Calculated properties

Crystal, Space group, System, Functional, Remark, Result
"initially bare CoSi2(111), ending in a Si-Co-Si trilayer, after adsorbing 12.8 H per nm²", -, 1.10 nm² cell, r2SCAN+rVV10, -, mean Bader charge before the modification (surface Co bonded to 1 H of the added atoms) -1.02 e; mean Bader charge after the modification (surface Co bonded to 1 H of the added atoms) -0.99 e; mean length of the intact back bonds to Si before the modification (surface Co bonded to 1 H of the added atoms) 2.287 Å; mean length of the intact back bonds to Si after the modification (surface Co bonded to 1 H of the added atoms) 2.291 Å
reaction Al(CH3CH(CH2)CH3)3(g) + Rh(acac)(CO)2(g) → RhAl(s) + CH3CCC(CH3)O(g) + 3 CH3C(CH2)CH3(g) + 2 CO(g) + H2(g) + H2O(g), -, acac: acetylacetonate, CCSD(T) with measured sublimation enthalpies and rev-vdW-DF2's formation energy of the solid, -, reaction enthalpy at 298 K 1.93 eV
"H-transfer step from adsorbed SiH2F2 to the Mo(321) surface, SiH2F2* → SiHF2* + H*", -, -, optB88-vdW//rev-vdW-DF2, the same calculation in rev-vdW-DF2 missed its lab check; it probably has a faster way to split, activation barrier from the adsorbed reactant 0.01 eV; energy of the transition state relative to the gas-phase reactant -1.90 eV
amorphous InGaZnO4 (cooled at 270 K/ps), -, "O atom (bonded to 3 Zn; 3.12 Å from the defect) at interstitial H (charge +1; as a hydroxyl; nearest metals Zn at 2.4 Å, Zn at 2.6 Å, In at 2.7 Å, Ga at 3.0 Å and In at 3.0 Å)", HSE06 on r2SCAN geometries, such values missed their lab check; a learned potential made the glass; includes a lasting rearrangement of the glass, quadrupole coupling C_Q of ¹⁷O 5.04 MHz
"AlN(10-10), with one F on each top Al and one H on each top N, after adsorbing 4.3 HF per nm²", -, 0.93 nm² cell, rev-vdW-DF2//r2SCAN+rVV10, "a rebuilt layer, which a real surface needn't reach", shift of the vacuum level from the unmodified surface (against the potential deep in the slab) -0.80 eV
"(Be, Sn)-codoped w-AlN with Be on 8.33% and Sn on 8.33% of cation sites", -, "stress-free, one quasi-random Al40Be4Sn4N48 cell", r2SCAN+rVV10, this method missed its lab check, optical permittivity perpendicular to c 4.47; optical permittivity along c 4.73
InAs(110) surface without adsorbates, -, "reaction Sn (adatom) + In (top layer) → Sn (top layer) + In (adatom) (an adatom's exchange into the top layer), 1.57 nm² cell", r2SCAN+rVV10, not checked against measurements, activation barrier 0.86 eV; reverse barrier 1.29 eV
amorphous oxide with a metal composition of In:Ga:Zn = 1:3:2, -, "Ga atom (bonded to 4 O at 1.81 to 1.92 Å), defect-free, quenched sample 7", r2SCAN with semicore states, such values missed their lab check; a learned potential made the glass, quadrupole coupling C_Q of ⁷¹Ga 21.1 MHz
Al(CH3CH(CH2)CH3)(acac) adsorbed on Al-terminated θ-CuAl2(001), -, acac: acetylacetonate, rev-vdW-DF2, -, shortest bond from adsorbate Al to surface Al 2.67 Å; shortest bond from adsorbate C to surface Al 2.17 Å; shortest bond from adsorbate O to surface Al 1.87 Å; Al-C bond length within the adsorbate 1.97 Å; longest C-C bond length within the adsorbate 1.54 Å; longest Al-O bond length within the adsorbate 1.86 Å
the reaction BHOC(CH3)(CHC(CH3)(O))* → acac* + BH* on Ni(111), -, acac: acetylacetonate, optB88-vdW//rev-vdW-DF2, not checked against measurements, reaction energy (each species adsorbed separately) 0.57 eV
one CH4 molecule on free-standing monolayer h-BN with a ten-atom hole (two fused rings) whose 8 rim atoms each carry one H, -, "the relaxed defect's two sides differ, and one is called the upper, at the transition state for passing through", r2SCAN+rVV10, -, harmonic wavenumber of the guest with the sheet held still (highest mode) 3208 cm-1; harmonic wavenumber of the guest with the sheet held still (2nd highest mode) 3164 cm-1; harmonic wavenumber of the guest with the sheet held still (3rd highest mode) 3142 cm-1; harmonic wavenumber of the guest with the sheet held still (4th highest mode) 3045 cm-1; harmonic wavenumber of the guest with the sheet held still (5th highest mode) 1557 cm-1; harmonic wavenumber of the guest with the sheet held still (6th highest mode) 1545 cm-1
Cu3Au-type Pd3Pb, -, r2SCAN structure, r2SCAN + Boltzmann transport with a constant mean free path, this method missed its lab check, ordinary weak-field Hall coefficient at 295 K (negative if electron-like) 61.1 ×10⁻¹⁰ m³/C
amorphous In-Ga-Zn oxide (In:Ga:Zn = 4:2:3), -, "O atom (bonded to 2 In and 1 Ga; 2.71 Å from the defect) at an O vacancy (charge +2; the missing O was bonded to 2 In, 1 Ga and 1 Zn; nearest metals Zn at 2.0 Å, In at 2.2 Å, Ga at 2.3 Å, In at 2.6 Å and Zn at 3.1 Å)", HSE06 on r2SCAN geometries, such values missed their lab check; a learned potential made the glass, quadrupole coupling C_Q of ¹⁷O 5.00 MHz
dimethylaluminum chloride on clean Cu(110), -, "coverage 0.93 per nm², intact", vdW-DF2, the same calculation in r2SCAN+rVV10 missed its lab check, adsorption energy (against half a free [AlMe2Cl]2 molecule) -0.21 eV
(101) surface of α-cristobalite SiO2 bearing 2.4 trimethylsiloxy and 2.4 OH groups per square nanometer, -, "O atom (in O2; bonded to O, and to Si of the surface) of reacted O2 (turned into CH3O2 (with CH3 from the slab, on Si)), coverage 0.61 per nm²", r2SCAN on r2SCAN+rVV10 geometries, "one of several forms of this termination; other products may be lower; less sure, as electrons probably drifted into a level that the hole pulls down", "Bader charge of O (with the core hole, counting its charge) -0.45 e; adsorbate's gain of Bader electrons with the core hole (which overstates the charge transfer) 0.39"
bimolecular gas-phase abstraction step CH3 + RhF6 → CH3F + RhF5, -, -, ωB97X-D3(BJ), -, Hirshfeld charge on the Rh in the first product 0.99 e; C-F distance (new bond in the second product) 1.39 Å; C-F Mayer bond order (new bond in the second product) 0.86; Hirshfeld charge on the C in the second product -0.01 e
Si(110) slab with every first-layer Si singly terminated by H, -, "F atom (bonded to Si of the surface; one of 2 alike) of reacted XeF2 (split into Xe (with no bond to the surface) and 2 × F (on Si)), coverage 0.80 per nm²", HSE06 ΔSCF on r2SCAN+rVV10 geometries, "its lab check passed, but had no case like this; other products may be lower", "core-level F 1s binding energy (from the vacuum level of the adsorbate-free surface, calibrated to one measured line) 689.96 eV"
amorphous InGaO_x (In/Ga = 3/1), -, "In atom (bonded to 6 O; 3.83 Å from the defect) at an O vacancy holding two H (charge 0; as two H on metals; the missing O was bonded to 2 In and 2 Ga; nearest metals Ga at 2.1 Å, In at 2.1 Å, Ga at 2.2 Å, In at 2.5 Å and Ga at 3.3 Å)", DFT (r2SCAN), "such values missed their lab check, which had only other elements; a learned potential made the glass", quadrupole coupling C_Q of ¹¹⁵In -44 MHz; field-gradient asymmetry η 0.21
[AsCl4]⁻ anion in water, -, "distorted seesaw, singlet", B3LYP-D4/C-PCM with no outer waters, -, zero-point energy 9.8 kJ/mol; coordination number of As 4
cubic BAs, -, "Ge replacing As, charge -1", DFT (PBEsol), -, distance from Ge to B (the 4 nearest B) 2.08 Å; stretching force constant between Ge and B (the 4 nearest B) 8.8 eV/Å²
CH3OH* decomposition to CH2OH* + H* over Ru(0001) in the presence of coadsorbed ethylcyclopentadienyl (EtCp) at 1.9 nm⁻², -, 1.59 nm² cell, optB88-vdW//rev-vdW-DF2, the same calculation in rev-vdW-DF2 missed its lab check on clean surfaces' barriers, activation barrier from the adsorbed reactant 0.84 eV; reverse activation barrier from the separately adsorbed products 0.95 eV
polar Pca2₁ ZrO2 containing Ni on 3.12% of cation sites together with compensating O-site vacancies on 1.56% of O sites, -, "stress-free, one quasi-random Zr31NiO63 cell", DFT (LDA), not checked against measurements, mean optical permittivity 5.52
graphite (0001), -, "one impact of a neutral 30 eV Ar atom, incident along the normal, on a line that passes 0.70 Å from C at the top and 0.72 Å from C at the top, slab at 0 K, depths below the host's highest atom, negative above it", r2SCAN molecular dynamics, "one trajectory, not a mean", kinetic energy of the projectile (at 71 fs) 1.21 eV; kinetic energy of the projectile (at 96.4 fs) 1.47 eV; kinetic energy of the projectile (at 118 fs) 1.89 eV; kinetic energy of the projectile (at 137.3 fs) 2.12 eV; kinetic energy of the projectile (at 156.9 fs) 2.15 eV
"Ir (fcc) Σ=5 symmetric tilt GB, GB plane (210), rotation axis [001]", -, -, DFT (r2SCAN), not checked against measurements, work of separation 5.07 J/m²
wurtzite GaN, P63mc, "Mg on Ga's site, charge -1, no free-carrier scattering, 1e20 defects/cm³", PBEsol (partly with r2SCAN force constants) + T-matrix and Boltzmann transport, the same calculation in r2SCAN missed its lab check on dopants that give free carriers; the defect's scattering is probably a little low, lattice thermal conductivity at 300 K (perpendicular to c) 158 W/(m K); lattice thermal conductivity at 300 K (along c) 153 W/(m K)
the gas-phase ion-pair formation e⁻ + CH2=CMeCOOMe → CH3C(CH2)C(O)OCH2⁺ + H⁻ + e⁻, -, parent molecule: methyl methacrylate, ωB97M-V//ωB97X-D3(BJ), not checked against measurements, thermochemical threshold energy at 0 K 10.44 eV
O vacancy in the vicinity of the a-SiO2/a-HfO2 interface, -, "0.3 Å into the amorphous HfO2 from interface 1, total charge 0, reaction: the O vacancy + H2 → 2 H on its cations", DFT (r2SCAN), one path at one site in one model; the H2 is bound to the site; the reactants have a lower arrangement; not checked against measurements, energy of the initial state relative to the neutral site alone and H2 in the gas 0.53 eV
amorphous In-Ga-Zn oxide (In:Ga:Zn = 1:1:2), -, "O atom (bonded to 2 Ga and 1 Zn; 3.24 Å from the defect) at an O vacancy (charge +2; the missing O was bonded to 2 Ga and 1 Zn; nearest metals Zn at 1.9 Å, Ga at 2.2 Å, Zn at 2.5 Å, Zn at 2.6 Å and Ga at 2.9 Å)", DFT (r2SCAN), such values missed their lab check; a learned potential made the glass; includes a lasting rearrangement of the glass, quadrupole coupling C_Q of ¹⁷O -3.05 MHz; field-gradient asymmetry η 0.24
H_O (one H on an O site) in amorphous In-Ga-Zn oxide with In:Ga:Zn = 2:1:2, -, -, DFT (r2SCAN), a learned potential made the glass; not checked against measurements, "standard deviation over sites of the lowest single-hop barrier (charge +1, H moves among the metals) 0.84 eV"
(001) silicon with HfO2 over an interlayer of SiO2, -, "Si dangling bond (backed by three Si) (charge 0; spin moment 1 μB; 0.7 Å into the Si from the Si/SiO2 interface at the channel's lower face; nearest its centre are Si at 0.0 Å, Si at 2.3 Å and Si at 2.3 Å) in a stack", PBEsol on HSE06 geometries, atoms' shifts narrowly missed their lab check; one small model of the interface, initial-state O 1s binding-energy shift caused by the defect (one atom 3.7 Å from the defect's centre) -0.01 eV; initial-state Si 2p binding-energy shift caused by the defect (mean over 2 atoms 3.7 Å from the defect's centre) -0.05 eV; initial-state Si 2p binding-energy shift caused by the defect (mean over 2 atoms 3.8 Å from the defect's centre) -0.04 eV; initial-state Si 2p binding-energy shift caused by the defect (mean over 2 atoms 4.0 Å from the defect's centre) -0.03 eV
"AlCl3 adsorbate on a fluorinated wurtzite-type ZnO(10-10) slab, 11.9 F atoms/nm²", -, "coverage 0.75 per nm², intact", ωB97M-V//r2SCAN+rVV10, "not checked against measurements; the surface is metastable, as it has a lower form; at best metastable, as a reacted form is lower in r2SCAN+rVV10; a bond of the surface opens", adsorption energy (against half a free Al2Cl6 molecule) -1.61 eV
fluorinated monoclinic ZrO2(-111) surface at a F coverage of 18.0 nm⁻², -, "reaction Zr(CH3)* + F* + CH4(g) → Zr(CH3)2* + HF(g) at a top Zr atom (originally bonded to already come out onto the surface, 6.4 Å from its site, and has 6 F), in a rebuilt form of the surface, 1.33 nm² cell", RPBE//r2SCAN+rVV10, "not checked against measurements; includes a rearrangement of the surface; the surface has many rebuilt forms, and lower ones may exist; the surface is metastable, as it has a lower form", reaction energy of the ligand's uptake 1.70 eV